Calculated properties

HSE predicts that Ti_Si close to the Si₄O₅N₂–Si(001) interface (distance from interface 1 into the Si: 3.1 Å) (remark: one site in one model) has an E(0/-1) − EV, with EV of Si of 0.87 eV.